DFT results

substitutional N at the O site in amorphous InGaZnO4, average of 3 substituted O sites with 3 In and 1 Ga neighbors
functional: HSE06
remark: a learned potential made the glass; not checked against measurements, and a related check on crystals missed; the RPA puts such levels lower in energy
transition level (1+/1-) below Ec: 1.01 eV

single O2 molecule in an interstitial position in amorphous 1:2 Ga-Zn oxide, void-adjacent site where it sits as triplet O2 in charge state 0, neither O bonded to a metal
functional: HSE06
remark: a learned potential made the glass; not checked against measurements, and a related check on crystals missed; one site in one model
transition level (0/2-) below Ec: 0.75 eV
acceptor level (0/1-) below Ec: 0.68 eV
double acceptor level (1-/2-) below Ec: 0.82 eV